Computed values

bilayer with ZrS2 on top of W0.5Mo0.5Se2; r2SCAN+rVV10 with HSE06 band edges; conduction band offset ΔEc (positive if lower in W0.5Mo0.5Se2) -1.26 eV
bilayer with Bi2Te2Se on top of antimonene; r2SCAN+rVV10 with HSE06 band edges (remark: unreliable, as it has next to no gap); conduction band offset ΔEc (positive if lower in antimonene) -1.51 eV
bilayer with WSeS on top of HfSe2; r2SCAN+rVV10 with HSE06 band edges; conduction band offset ΔEc (positive if lower in HfSe2) 0.741 eV
bilayer with MoSe2 on top of W0.75Mo0.25Te2; r2SCAN+rVV10 with HSE06 band edges; conduction band offset ΔEc (positive if lower in W0.75Mo0.25Te2) -0.153 eV
ZrS2 on CdPSe3; r2SCAN+rVV10 with HSE06 band edges; conduction band offset ΔEc (positive if lower in CdPSe3) -1.11 eV
bilayer with PdSe2 on top of MoSe2; r2SCAN+rVV10 with HSE06 band edges; conduction band offset ΔEc (positive if lower in MoSe2) 0.129 eV
bilayer with In2Se3-tet on top of ZrSSe; r2SCAN+rVV10 with HSE06 band edges; conduction band offset ΔEc (positive if lower in ZrSSe) 0.900 eV
bilayer with PtS2 on top of WSSe; r2SCAN+rVV10 with HSE06 band edges; conduction band offset ΔEc (positive if lower in WSSe) -0.877 eV
WSSe on PtTeSe; r2SCAN+rVV10 with HSE06 band edges; conduction band offset ΔEc (positive if lower in PtTeSe) 1.13 eV
bilayer with PtSeTe on top of WTeSe; r2SCAN+rVV10 with HSE06 band edges; conduction band offset ΔEc (positive if lower in WTeSe) 0.160 eV
bilayer with HfSe2 on top of PtTe2; r2SCAN+rVV10 with HSE06 band edges (remark: unreliable, as it has next to no gap); conduction band offset ΔEc (positive if lower in PtTe2) -0.703 eV
bilayer with WSeS on top of PtTeS; r2SCAN+rVV10 with HSE06 band edges; conduction band offset ΔEc (positive if lower in PtTeS) 1.19 eV